Compound; Symmetry; Case; Theory; Remark; Result; experimental value
beta-moly disilicide; #180; -; DFT (r2SCAN); doubtful: it includes the strain energy of another functional's geometry; formation energy -0.4 eV per atom; MoSi2 (I4/mmm): formation enthalpy = -131.9 kJ/mol (298 K)
β-sodium metaaluminate; -; (010)-oriented surface, thickness t = 3.5 Å; DFT (PBE); -; surface energy 1.3 J/m²; -
theta-aluminium oxide; -; (100)-oriented surface, thickness t = 17.2 Å; SevenNet-l3i5 (machine-learned potential); -; surface energy 0.6 J/m²; Al2O3 (phase not stated): mean surface energy = 0.905 J/m² (face)
Cd2Zn2PbGeO8; Pmm2; -; DFT (r2SCAN); doubtful; hole mass (harmonic mean over directions) 1.158 m_e; -
Cu4Pt; -; film with its surfaces parallel to the (001) planes, ~13 Å thick ({110} of the parent cubic lattice), outermost Cu replaced by Ni; WC; -; net magnetic moment 0.1 μB per atom; -
Na3BN2; P21/c; neutral B interstitial, 24-atom cell, from the pure elements; TPSS; doubtful: it includes the strain energy of another functional's geometry; formation energy 2.8 eV; -
Al5P3As2; #44; -; PET-MAD-S 1.6 (machine-learned potential); -; formation energy -0.7 eV per atom; -
InAc3; #194; Hf_Ac, sublattice concentration 1/18; DFT (r2SCAN); -; density of states within about 0.4 eV of the Fermi level 1.087 states/eV per atom; -
RuRh; C2/m; (001) surface, 12.3 Å film; DFT (r2SCAN); -; "mean distance to the nearest neighbour 2.612 Å; distance between the film's outermost nuclei 10.56 Å; shortest distance between two atoms 2.593 Å"; -
HgZnTe2; R3m; -; PET-MAD-S 1.6 (machine-learned potential); -; volume 32 Å³ per atom; -
SnSb2Se2Te2; #166; -; DFT (r2SCAN); -; density of states within about 0.4 eV of the Fermi level 0.406 states/eV per atom; -
Sn3Si2GeO12; P2; -; optB88-vdW; -; hole mass (harmonic mean over directions) 2.916 m_e; -
BN (boron nitride); #187; 2D form, layer count 3; r2SCAN+rVV10; -; mean electron effective mass 0.50 electron masses; -
Pt2Ru; #71; V_Pt^×, 27-atom simulation cell; DFT (PBE); -; "mean outward shift of the defect site's first shell of neighbours -0.070 Å; largest shift of a host atom 0.118 Å"; -
As (arsenic); #64; 2D form, layer count 3; DFT (LDA); -; density of states within about 0.2 eV of the Fermi level 0.077 states/eV per atom; -
CoRh; #166; -; DFT (r2SCAN); -; net magnetic moment 1.4 μB per atom; -